Computed values

formula	space group	case	method	threshold energy for strong absorption (10 per micrometer) [eV]	optical reflectance for 589 nm light [%]	real part of the complex refractive index at 589 nm	imaginary refractive index (589 nm)	real part of the complex refractive index at 193 nm	imaginary refractive index (193 nm)
Cd5S4Se	I4/m	-2% uniaxial strain along [001]	mBJ	3.432	21.48	2.728	0.002	1.749	1.752